1. (100) TiSi surface (Cmmm, No. 65), film thickness 10.9 Å: WC E$_{surf}$ 1.8 J/m^2
2. (100) LiAgF$_{2}$ surface (Pmn2$_{1}$, No. 31), film thickness 9.4 Å: PBEsol (remark: doubtful: it includes the strain energy of another functional's geometry) E$_{surf}$ 0.4 J/m^2